Calculated properties

1. LiScTeSe (P3m1): r2SCAN+rVV10 V/N 25.2 Å3/atom
2. Na2TlPuBr6 (R3): r2SCAN+rVV10 net spin moment 0.50 Bohr magnetons per atom
3. UCoGa (#189): r²SCAN average interband ε₂ between 800 and 2500 nm 40
4. Ba2Cu2F7 (#2): r²SCAN effective density of states in the valence band at 300 K 8.7e+20 cm^-3, spacing between the uppermost valence band and the next one of like spin 1.01 eV, energy spacing ΔE between the α- and β-spin valence-band tops 1.20 eV